Formula; Symmetry; Case; Theory; Remark; Result
Pb2CdSe3; P-3m1; -; PET-OMAD-S (machine-learned potential); -; bulk modulus 54 GPa
ReRh2 intermetallic; Cmcm, #63; +2% biaxial strain in the (010) plane; BEEF-vdW; -; cell volume per atom 14.7 Å^3/atom
Mo4Ag intermetallic; I4/m, #87; -; PET-OMat-S (machine-learned potential); -; bulk modulus 200 GPa
lithium gold selenide (Li3AuSe2); R-3c, #167; -; PBEsol; -; electron effective mass m* 0.30 mₑ
Sc2IrPd intermetallic; Cmmm, #65; -; PBEsol; -; DOS near E_F (about ±0.4 eV) 0.570 states/eV per atom
TiTaW2Mo4 intermetallic; P4/mmm, #123; -; optPBE-vdW; doubtful: it includes the strain energy of another functional's geometry; formation enthalpy -0.14 eV per atom
Mn2CoAl intermetallic; F-43m, #216; -3% biaxial strain in the (110) plane; r2SCAN+rVV10; doubtful: the run may have ended in a false, metastable or unconverged electronic or spin state; cell volume per atom 12.3 Å^3/atom
SbInSe2Te; Cm, #8; on the lattice of SbGaSe2Te; HSE12; -; calculated E_g^dir 0.868 eV
CsRbAg2BrCl3; Cm, #8; -; PBEsol; without LO-TO splitting; highest-frequency Γ mode without LO–TO splitting 218 cm⁻¹
In2Ge2ScGaS6; C2, #5; -; HSE06; -; calculated band gap E_g 1.07 eV
Pt3Au6ZnHg2; Cmm2; +2% biaxial strain in the (100) plane; r2SCAN; without LO-TO splitting; highest-frequency Γ mode without LO–TO splitting 174 cm⁻¹
cesium scandium tungsten oxide (CsScW2O8); P-3m1, #164; -; HSE06; -; cell volume per atom 20.7 Å^3/atom
Heusler AuAgZn2; -; -; rSCAN; -; "DOS near E_F (about ±0.2 eV) 0.227 states/eV per atom; mean Fermi velocity ⟨v_F⟩ 14.93 10⁵ m/s"
Hg2MgSe2Te; Immm, #71; -; LDA; -; cell volume per atom 23.2 Å^3/atom
MoGeSi; C2/c; -; PBEsol; without LO-TO splitting; highest-frequency Γ mode without LO–TO splitting 376 cm⁻¹
stannite-type CuMn2InSe4; I-42m; -2.25% biaxial strain in the (001) plane; r2SCAN; -; lowest zone-center optical phonon frequency (negative if imaginary) 57.26 cm⁻¹
CdMg4SSe4; Imm2, #44; -; r2SCAN0; -; calculated band gap E_g 4.10 eV
W2AuPd3; Pmm2; -; PBEsol; -; bulk modulus 264 GPa
2H-NbS2; -; +6.75% shear strain between [1-100] and [0001]; HSE06+D3(BJ); -; lowest zone-center optical phonon frequency (negative if imaginary) 30.03 cm⁻¹
SrCaPtAl; R3m; -; PBEsol; -; "lowest zone-center optical phonon frequency (negative if imaginary) 78.12 cm⁻¹; ab-plane electron-phonon resistivity at 300 K 31.38 micro-ohm cm; 300 K lattice-scattering resistivity along c 41.79 micro-ohm cm; total EPC strength λ 0.623; electronic mean free path at T = 300 K 5.249 nm"
TiGa; P4/mmm; -; rev-vdW-DF2; doubtful; DOS near E_F (about ±0.2 eV) 0.882 states/eV per atom
RuAg intermetallic; P4/mmm, #123; -; PBEsol; without LO-TO splitting; highest-frequency Γ mode without LO–TO splitting 217 cm⁻¹
Cs4Au2PAs; Amm2, #38; -; MS1; -; cell volume per atom 37.4 Å^3/atom
Mg4ZnCd3Hg4; P-43m; on the lattice of Mg4ZnCd3In4; r2SCAN+SOC; -; DOS near E_F (about ±0.4 eV) 0.382 states/eV per atom